DFT results

methylated amorphous SiO2 with 2.8 × 10¹⁴ Si-CH3/cm² and 1.4 × 10¹⁴ OH/cm² (SiOCH model), bis(cyclopentadienyl)ruthenium adsorbed, 1.45 nm² cell by rev-vdW-DF2//r2SCAN+rVV10 (remark: not checked against measurements; one patch of a glass that a learned potential made; the slab may have a lower form) -> adsorption energy for molecular (undissociated) adsorption, negative if favorable -0.66 eV